r²SCAN+rVV10 predicts that TbMg(110) (Pm3̄m) on Sr₂SnS₄(100) (Ama2) (remark: this method failed a lab check: work of separation) has a work per unit area to separate the interface into two free surfaces of 2.42 J/m2.

r²SCAN+rVV10 predicts that Pm-3m RbHgF3(110) on I-42d CuAlS2(110) has a work per unit area to separate the interface into two free surfaces of 1.33 J/m2, a shortest nearest-neighbour distance across the interface of 1.70 Å and a potential step due to the interface dipole of -0.40 eV.

r²SCAN+rVV10 predicts that Ca(111) on top of B-ended ReB₂(0001) has a reversible work per unit area to separate the interface into two free surfaces of 2.77 J/m2, an effective work of adhesion min(W_sep, 2γ_metal) of 1.12 J/m2, an equilibrium contact angle of 0 deg and an interfacial distance of 2.02 Å.

r²SCAN+rVV10 gives YAg(111) (Pm3̄m) on BN(0001) (P6₃/mmc) (remark: this method failed a lab check: work of separation) a work per unit area to separate the interface into two free surfaces of 0.42 J/m2.

r²SCAN+rVV10 predicts that bilayer MnGeTe3 (remark: this method failed a lab check: work of separation) has an energy per unit area required to separate the layers of 0.329 J/m2.

r²SCAN+rVV10 predicts that Li₂CN₂(101) (I4/mmm) on BaTiO₃(110) (P4mm) has a work per unit area to separate the interface into two free surfaces of 0.69 J/m2, a shortest nearest-neighbour distance across the interface of 1.81 Å and a potential step due to the interface dipole of -0.97 eV.

r²SCAN+rVV10 gives MnPt(001) (P4/mmm) on SmRh(100) (Pm3̄m) a work per unit area to separate the interface into two free surfaces of 3.79 J/m2, a shortest nearest-neighbour distance across the interface of 2.41 Å and a contact potential Vc of 0.60 eV.

r²SCAN+rVV10 predicts that CrB₄(100) (Pnnm) on La₂O₃(0001) (P3̄m1) (remark: this method failed a lab check: work of separation) has a work per unit area to separate the interface into two free surfaces of 2.10 J/m2.

r²SCAN+rVV10 predicts that RbErS₂(101̄4) (R3̄m) on InGaZnO₄(112̄0) (R3m) has a work per unit area to separate the interface into two free surfaces of 1.53 J/m2, a shortest nearest-neighbour distance across the interface of 2.19 Å and a potential step due to the interface dipole of -1.47 eV.

r²SCAN+rVV10 gives Sc₂C(011̄1) (P3̄m1) on BaS₃(100) (P4̄2₁m) (remark: this method failed a lab check: work of separation) a work per unit area to separate the interface into two free surfaces of 2.99 J/m2.

r²SCAN+rVV10 predicts that NiGe(001) (Pnma) on SnO(001) (P4/nmm) (remark: this method failed a lab check: work of separation) has a work per unit area to separate the interface into two free surfaces of 0.79 J/m2.

r²SCAN+rVV10 gives Ia-3 La2O3(110) on P-43m Cu3NbSe4(110) a work per unit area to separate the interface into two free surfaces of 0.95 J/m2, a shortest nearest-neighbour distance across the interface of 1.86 Å and a potential step due to the interface dipole of -1.51 eV.

r²SCAN+rVV10 predicts that Pbam PbZrO3(100) on R-3m NaInS2(10-14) has a work per unit area to separate the interface into two free surfaces of 0.67 J/m2, a shortest nearest-neighbour distance across the interface of 2.20 Å and a potential step due to the interface dipole of -0.57 eV.

r²SCAN+rVV10 gives Cu₃Al(100) (Pmmn) on Bi(0001) (R3̄m) a work per unit area to separate the interface into two free surfaces of 1.01 J/m2, a shortest nearest-neighbour distance across the interface of 2.80 Å and a contact potential Vc of 0.77 eV.

r²SCAN+rVV10 gives ZrNi₃(101̄0) (P6₃/mmc) on AlGaAs₂(100) (P4̄m2) [zincblende (110)] (remark: this method failed a lab check: work of separation) a work per unit area to separate the interface into two free surfaces of 2.59 J/m2.

r²SCAN+rVV10 predicts that I-42d AgAlTe2(110) on I-42d ZnSnSb2(110) has a reversible work per unit area to separate the interface into two free surfaces of 1.02 J/m2, a smallest atom-to-atom distance between the two slabs of 2.65 Å and an interface dipole barrier of 0.05 eV.

r²SCAN+rVV10 predicts that I4/mcm CoSn2(101) on F-43m InAs(110) (remark: this method failed a lab check: work of separation) has a work per unit area to separate the interface into two free surfaces of 0.85 J/m2.

r²SCAN+rVV10 gives Mo₃Al₂C(100) (P4₁32) on Ru(0001) (P6₃/mmc) a work per unit area to separate the interface into two free surfaces of 4.59 J/m2, a shortest nearest-neighbour distance across the interface of 2.06 Å and a contact potential Vc of -0.81 eV.

r²SCAN+rVV10 gives HfO₂(010) (Pbca) on GaP(110) (F4̄3m) a work per unit area to separate the interface into two free surfaces of 1.51 J/m2, a shortest nearest-neighbour distance across the interface of 1.93 Å and a potential step due to the interface dipole of -0.52 eV.

r²SCAN+rVV10 gives BaTiO₃(010) (Amm2) on Sc₂Se₃(001) (Fddd) a work per unit area to separate the interface into two free surfaces of 1.36 J/m2, a shortest nearest-neighbour distance across the interface of 1.91 Å and a potential step due to the interface dipole of -0.44 eV.

r²SCAN+rVV10 gives YScO₃(001) (Pnma) on Sb₂S₃(100) (Pnma) a work per unit area to separate the interface into two free surfaces of 0.48 J/m2, a shortest nearest-neighbour distance across the interface of 2.14 Å and a potential step due to the interface dipole of -0.50 eV.

r²SCAN+rVV10 gives In₆S₇(101) (P2₁/m) on AlP(110) (F4̄3m) a work per unit area to separate the interface into two free surfaces of 0.83 J/m2, a shortest nearest-neighbour distance across the interface of 2.29 Å and a potential step due to the interface dipole of -0.21 eV.

r²SCAN+rVV10 predicts that R-3m PtCoO2(01-12) on P4/mmm TiAlN2(110) [rock salt (100)] has a work per unit area to separate the interface into two free surfaces of 2.87 J/m2, a shortest nearest-neighbour distance across the interface of 1.83 Å and a contact potential Vc of 2.62 eV.

r²SCAN+rVV10 gives NaF(100) (Fm3̄m) on ZrO₂(111) (Fm3̄m) a work per unit area to separate the interface into two free surfaces of 0.60 J/m2, a shortest nearest-neighbour distance across the interface of 2.17 Å and a potential step due to the interface dipole of -1.92 eV.

r²SCAN+rVV10 predicts that Ba₂ZrS₄(001) (I4/mmm) on AgIn₅Se₈(001) (P4̄2m) has a work per unit area to separate the interface into two free surfaces of 0.48 J/m2, a shortest nearest-neighbour distance across the interface of 2.41 Å and a potential step due to the interface dipole of -0.80 eV.

r²SCAN+rVV10 gives Ga(111) (Cmce) on Hf(0001) (P6₃/mmc) a work per unit area to separate the interface into two free surfaces of 3.21 J/m2, a shortest nearest-neighbour distance across the interface of 2.71 Å and a contact potential Vc of -0.30 eV.

r²SCAN+rVV10 gives NiTe₂(0001) (P3̄m1) on AlGaAs₂(112) (P4̄m2) [zincblende (110)] (remark: this method failed a lab check: work of separation) a work per unit area to separate the interface into two free surfaces of 0.43 J/m2.

r²SCAN+rVV10 predicts that I4/mmm Hf3Te2(001) on I4/mcm Ir3Si(001) has a work per unit area to separate the interface into two free surfaces of 2.06 J/m2, a shortest nearest-neighbour distance across the interface of 2.75 Å and a contact potential Vc of -1.20 eV.

r²SCAN+rVV10 gives TaO₂(100) (P4₂/mnm) on Ba₂ZnO₃(010) (C2/c) (remark: this method failed a lab check: work of separation) a work per unit area to separate the interface into two free surfaces of 0.45 J/m2.

r²SCAN+rVV10 gives CuS₂(110) (Pa3̄) on Nb₅B₆(010) (Cmmm) a work per unit area to separate the interface into two free surfaces of 3.99 J/m2, a shortest nearest-neighbour distance across the interface of 2.00 Å and a contact potential Vc of 1.36 eV.

r²SCAN+rVV10 gives ZnGeAs₂(100) (I4̄2d) on ZnGeP₂(100) (I4̄2d), coincidence cell 3 a reversible work per unit area to separate the interface into two free surfaces of 2.21 J/m2, a smallest atom-to-atom distance between the two slabs of 2.33 Å and an interface dipole barrier of 0.01 eV.

r²SCAN+rVV10 gives R-3m BaTiF6(01-12) on P63/m AcBr3(11-20) a work per unit area to separate the interface into two free surfaces of 0.33 J/m2, a shortest nearest-neighbour distance across the interface of 2.51 Å and a potential step due to the interface dipole of -0.59 eV.